First-principles data

MoNb5N6 (P-62m) / r2SCAN+D3(BJ) / density of states within about 0.4 eV of the Fermi energy: 0.190 states/eV per atom
fcc Zn / r2SCAN-L / density of states within about 0.4 eV of the Fermi energy: 0.316 states/eV per atom
PtNiCuRu (Pmmm) / HSEsol / density of states within about 0.4 eV of the Fermi energy: 0.931 states/eV per atom / maximum zone-centre phonon frequency ω_max of the modelled cell: 297.3 cm^-1
ordered Mg0.5Cd0.5Ge2 (P2/m) / HSE06 / density of states within about 0.4 eV of the Fermi energy: 0.209 states/eV per atom / enthalpy of mixing ΔH_mix from the R-3m end members MgGe2 and CdGe2: 9.403 meV/atom
MoIr3 (Pm-3m) / r2SCAN / density of states within about 0.4 eV of the Fermi energy: 0.782 states/eV per atom / VRH shear modulus G: 225.3 GPa / Hill-averaged Young's modulus: 559.8 GPa / elastic stiffness c11: 602.0 GPa / elastic stiffness c12: 241.8 GPa / elastic stiffness c44: 261.8 GPa
BaSrAu2Sn (C2) / PBEsol / density of states within about 0.4 eV of the Fermi energy: 0.397 states/eV per atom / maximum zone-centre phonon frequency ω_max of the modelled cell: 126.0 cm^-1 / enthalpy of mixing ΔH_mix from the Immm end members Ba2Au2Sn and Sr2Au2Sn: 8.219 meV/atom
Ta5TiCN5 (P3m1) / r2SCAN / density of states within about 0.4 eV of the Fermi energy: 0.411 states/eV per atom
Ba3Ti2S7 (I4/mmm), at 2 GPa / optB88-vdW / density of states within about 0.4 eV of the Fermi energy: 0.236 states/eV per atom
PbTiAlSnO6 (Pm) / LDA / density of states within about 0.4 eV of the Fermi energy: 0.213 states/eV per atom
GaAu2Cu9 (P-3m1) / PBEsol / density of states within about 0.4 eV of the Fermi energy: 0.313 states/eV per atom / VRH shear modulus G: 47.09 GPa / Hill-averaged Young's modulus: 128.9 GPa / elastic stiffness c11: 244.1 GPa / elastic stiffness c12: 135.9 GPa / elastic stiffness c13: 115.0 GPa
Hf8Rh2AgAu (I4/mmm), -1% biaxial strain in the (110) plane / r2SCAN+SOC / density of states within about 0.4 eV of the Fermi energy: 0.570 states/eV per atom
ordered Ga1.5Al1.5NSb2 (P3m1) / PBEsol / density of states within about 0.4 eV of the Fermi energy: 0.247 states/eV per atom